Within r2SCAN with HSE06's shift, amorphous Ge0.08Sb0.36Te0.56 (remark: a learned potential made the glass; this method failed a lab check: Tauc gap, between like materials) is found to have a theoretical Tauc gap of 0.650 eV. Within r2SCAN with HSE06's shift, amorphous In0.1Sb0.08Te0.82 is found to have a theoretical Tauc gap of 0.807 eV and a refractive index at 1550 nm of 4.264. Within r2SCAN+U with HSE06's shift, amorphous silicon aluminum lanthanum oxynitride (Al/(Si+Al+La) = 0.34, La/(Si+Al+La) = 0.15, N/(N+O) = 0.39) (remark: a learned potential made the glass) is found to have a theoretical Tauc gap of 4.808 eV and a refractive index at 633 nm of 1.861. amorphous Sb0.38Se0.62 was studied in r2SCAN with HSE06's shift, where its theoretical Tauc gap equals 1.499 eV and its refractive index at 1550 nm equals 3.103. Within r2SCAN with HSE06's shift, amorphous In0.12Ge0.37Te0.51 (remark: a learned potential made the glass; this method failed a lab check: Tauc gap, between like materials) is found to have a theoretical Tauc gap of 0.405 eV. Within r2SCAN+U with HSE06's shift, amorphous Si0.45Li0.29La0.17B0.09O1.435 (remark: a learned potential made the glass) is found to have a theoretical Tauc gap of 6.674 eV and a refractive index at 633 nm of 1.638. amorphous Ge0.27Sb0.29Te0.36Se0.08 was studied in r2SCAN with HSE06's shift (remark: a learned potential made the glass; this method failed a lab check: Tauc gap, between like materials), where its theoretical Tauc gap equals 0.488 eV. Within r2SCAN with HSE06's shift, amorphous In0.14Te0.86 is found to have a theoretical Tauc gap of 0.760 eV and a refractive index at 1550 nm of 4.240. amorphous Ge14Sb10As6Te70 was studied in r2SCAN with HSE06's shift (remark: a learned potential made the glass; this method failed a lab check: Tauc gap, between like materials), where its theoretical Tauc gap equals 0.658 eV. Within r2SCAN+U with HSE06's shift, amorphous Bi59La41 oxide (remark: a learned potential made the glass) is found to have a theoretical Tauc gap of 3.150 eV and a refractive index at 633 nm of 2.247. Within r2SCAN with HSE06's shift, amorphous Ga0.18Te0.82 is found to have a theoretical Tauc gap of 0.845 eV and a refractive index at 1550 nm of 3.898. amorphous Ge0.08Te0.27Se0.65 was studied in r2SCAN with HSE06's shift, where its theoretical Tauc gap equals 1.200 eV. Within r2SCAN with HSE06's shift, amorphous Ga0.21Te0.79 is found to have a theoretical Tauc gap of 0.854 eV. Within r2SCAN with HSE06's shift, amorphous In10Ge5S85 is found to have a theoretical Tauc gap of 2.195 eV. Within r2SCAN+U with HSE06's shift, amorphous Si73La27 oxide (remark: a learned potential made the glass) is found to have a theoretical Tauc gap of 6.654 eV and a refractive index at 633 nm of 1.663. Within r2SCAN with HSE06's shift, amorphous Ge0.48Te0.15Se0.37 (remark: a learned potential made the glass; this method failed a lab check: Tauc gap, between like materials) is found to have a theoretical Tauc gap of 0.617 eV. amorphous As0.19Te0.34Se0.47 was studied in r2SCAN with HSE06's shift, where its theoretical Tauc gap equals 1.164 eV and its refractive index at 1550 nm equals 3.188. Within r2SCAN+U with HSE06's shift, amorphous Al0.59Si0.33La0.08O1.665 (remark: a learned potential made the glass) is found to have a theoretical Tauc gap of 6.229 eV and a refractive index at 633 nm of 1.639. Within r2SCAN with HSE06's shift, amorphous Ge0.2Si0.14Sb0.2Te0.46 (remark: a learned potential made the glass; this method failed a lab check: Tauc gap, between like materials) is found to have a theoretical Tauc gap of 0.682 eV. Within r2SCAN with HSE06's shift, amorphous Sb0.22Te0.65Se0.13 is found to have a theoretical Tauc gap of 0.863 eV and a refractive index at 1550 nm of 4.114. amorphous As7S73Te20 was studied in r2SCAN with HSE06's shift, where its theoretical Tauc gap equals 1.708 eV and its refractive index at 1550 nm equals 2.430. amorphous In7Se69Te24 was studied in r2SCAN with HSE06's shift, where its theoretical Tauc gap equals 1.034 eV. amorphous Ge0.32Sb0.32Se0.36 was studied in r2SCAN with HSE06's shift (remark: a learned potential made the glass; this method failed a lab check: Tauc gap, between like materials), where its theoretical Tauc gap equals 0.548 eV. a-Ge₆Te₈₃Se₁₁ was studied in r2SCAN with HSE06's shift, where its theoretical Tauc gap equals 0.751 eV. amorphous As0.18Te0.38Se0.44 was studied in r2SCAN with HSE06's shift, where its theoretical Tauc gap equals 1.109 eV and its refractive index at 1550 nm equals 3.335.